With rev-vdW-DF2, we obtain for GeO [P63mc] (remark: doubtful: the cell is unstable against strain in DFT) an elastic constant C11 of 38.40 GPa, an elastic constant C12 of 76.33 GPa, an elastic constant C13 of 8.35 GPa, an elastic constant C33 of 30.16 GPa and an elastic constant C44 of 10.15 GPa.